Calculated properties

With PET-OMAD-S (machine-learned potential), we obtain for Ta2NbC3 (space group P-3m1) a minimum optical phonon frequency ω_min at the Γ point (imaginary modes negative) of 87.52 cm^-1.

With PBE, we obtain for Al3BP4(010) (space group Cm) (7.4 Å film) a calculated lowest direct band-gap energy E_dir of 1.648 eV.

With r2SCAN, we obtain for the point defect As_Ge (site 3 of 5) in SnGe (space group Imm2) (1 in 15) a cell parameter a of 4.377 Å, a b-axis lattice constant of 4.330 Å, a c-axis length of 30.66 Å, a mean distance between the dopant and its 4 nearest neighbours of 2.647 Å and a ΔV/V (per-atom volumes) of 0.699 %.

Calculations on the neutral point defect Nb_Ti (site 1 of 2) in Ti2NbTa2C5 (space group Cm) (30-atom cell, from the pure elements) with r2SCAN (remark: doubtful: it includes the strain energy of another functional's geometry) yield a defect formation energy of 0.88 eV.

With PBE, we obtain for rock salt MgSe a volume of 20.8 Å3/atom.

With PBEsol, we obtain for the point defect Ta_Mo in TiMoAg2Al4 (space group P4/mmm) (1 in 4) a cell parameter a of 4.471 Å, a c-axis length of 6.271 Å, a mean distance between the dopant and its 8 nearest neighbours of 2.735 Å and a ΔV/V (per-atom volumes) of 0.882 %.

With PBE, we obtain for the (100) surface of MgHg4Te5 (space group I-4m2) (9.2 Å film) (remark: doubtful: it includes the strain energy of another functional's geometry) a surface formation energy of 0.19 J/m^2.

With PBEsol, we obtain for Nb3Ir (space group Pm-3n) a near-Fermi-level density of states (DOS, window half-width ≈ 0.4 eV) of 0.757 states/eV per atom.

Calculations on the neutral point defect V_Ge in SiGe (space group C2/c) (32-atom cell, Ge-rich) with LDA (remark: doubtful: it includes the strain energy of another functional's geometry) yield a defect formation energy of 1.70 eV.

With PBEsol, we obtain for the (010) surface of ScTaO4 (space group P-1) (15.3 Å film) a conduction band minimum below the vacuum level of 1.13 eV.

Calculations on Ta2O5(010) (space group Pmmn) (6.5 Å film) with PBEsol yield an E_vac − E_VBM of 5.64 eV.

With PBE, we obtain for a (11-20) film of MgZnSe2 (about 10 Å thick, with Te for the outermost Se) an E_vac − E_VBM of 5.67 eV.

With LDA, we obtain for an ultrathin sheet of Si6As5P a mixing energy relative to isostructural SiP and SiAs sheets of 2.299 meV atom⁻¹.

Calculations on Ru2Pt2NiAl5(110) (space group P4mm) (6.5 Å film) with r2SCAN (remark: doubtful: it includes the strain energy of another functional's geometry) yield a surface formation energy of 1.73 J/m^2.

With B3LYP, we obtain for γ-Ge3N4 a calculated width of the largest electronic gap close to EF of 3.572 eV and a calculated E_LUMO − E_HOMO of 3.572 eV.

As measured, SiC (4H, P63mc) has a work function of 4.5 eV. With PBE, we obtain for the (10-10) surface of SiC (space group P63/mmc) (10.0 Å film) a work function Φ of 5.99 eV.

With r2SCAN, we obtain for LuGaO3(001) (space group C2/m) (17.9 Å film) a surface formation energy of 1.79 J/m^2.

Calculations on HfZrS2Te2 (space group Pm) with LAK yield a near-Fermi-level density of states (DOS, window half-width ≈ 0.4 eV) of 0.146 states/eV per atom.

With PBEsol, we obtain for VCoB2(100) (space group I-4m2) (4.4 Å film) a surface formation energy of 4.07 J/m^2.

With LDA, we obtain for β-Si3N4(0001) (5.9 Å film) an E_vac − E_VBM of 6.43 eV.

With LDA, we obtain for Co2HfSi2 (space group I4/mmm) a near-Fermi-level density of states (DOS, window half-width ≈ 0.2 eV) of 0.519 states/eV per atom.

With PBE+D3(BJ), we obtain for the point defect P_S (site 1 of 3) in Mo2S3Se (space group P3m1) (8.33% P) a cell parameter a of 3.192 Å, a c-axis length of 11.99 Å, a mean distance between the dopant and its 3 nearest neighbours of 2.416 Å and a ΔV/V (per-atom volumes) of -1.181 %.

Calculations on LiBaBi(11-20) (space group P-6m2) (4.9 Å film) with PBE (remark: doubtful: it includes the strain energy of another functional's geometry) yield a surface formation energy of 0.52 J/m^2.

Calculations on PbSnSeS (space group C2) with PET-OMAD-S (machine-learned potential) yield a volume of 26.3 Å3/atom.